HISS gives SrH4O2I2 in C2/m a computed widest gap in the density of states around EF of 5.701 eV and a computed E_LUMO − E_HOMO of 5.701 eV. DFT (PBEsol) gives In substituting for Nb in NbPt2 in Immm (1 in 9) a ΔE_sub of 1.83 eV. BEEF-vdW predicts that N substituting for C in MgTi2C in R3m (1/7 substitution) has a density of states within about 0.4 eV of the Fermi energy of 0.744 states/eV per atom. HSE06 hybrid DFT predicts that a Fe3N2(001) slab in Pnma (22.0 Å thin film) has a workfunction of 4.37 eV. DFT (PBEsol) predicts that a (100)-cut slab of Rb2NbO3F (thickness ≈ 10 Å, Na substituted for the outermost Rb) has a mean nearest-neighbour distance of 2.144 Å, a distance between the outermost atomic planes of 8.517 Å and a distance from a substituted site to the nearest host atom in the film of 2.274 Å. optPBE-vdW predicts that Ti5Al2C3 in R-3m has a density of states within about 0.4 eV of the Fermi energy of 0.368 states/eV per atom. SOGGA gives Cl substituting for Se (next to 2 Ta and 1 W) in TaWS3Se in P1 (1/4 substitution) a density of states within about 0.4 eV of the Fermi energy of 0.370 states/eV per atom. LDA+SOC gives the (0001) surface of TaCo2Ni in R-3m (6.2 Å film) a workfunction of 5.26 eV.